First-principles data

According to PBEsol, MgCd2Te3 (C2) (remark: doubtful) has a harmonic mean of the directional hole effective masses of 0.370 mₑ. According to PBEsol, MgTiBr6 (R-3) has a harmonic mean of the directional hole effective masses of 0.570 mₑ, a GH of 18.01 GPa, a polycrystalline Young's modulus (Hill) of 43.70 GPa, an elastic stiffness coefficient c11 of 44.40 GPa and an elastic stiffness coefficient c12 of 9.13 GPa.